Computed values

According to HSE06 with spin-orbit coupling where it matters, over all directions, AlGeTe3 [P-31m, no. 162] has a conduction-band effective mass of 0.43 mₑ.